DFT results

When AgBa$_{2}$ (R$\bar{3}$m) is calculated with GGA-PBEsol, the mean density of states in a window of roughly ±0.2 eV centred on E$_{F}$ is 1.027 states/eV per atom, the ⟨v$_{F}$⟩ is 3.542 10⁵ m/s, the Hill shear modulus is 4.82 GPa, the Young's modulus (Voigt–Reuss–Hill average) is 12.65 GPa, the elastic stiffness c11 is 20.05 GPa and the elastic stiffness c12 is 10.35 GPa.